Simulation summary

- Mg substituting for Si at the (112)[1-10] symmetric tilt grain boundary in C11b MoSi2, 1.22 solute atoms per nm²: RPBE (remark: not checked against measurements) energy of segregation from the same kind of site in bulk MoSi$_2$ to the most stable site (negative if bound) -0.54 eV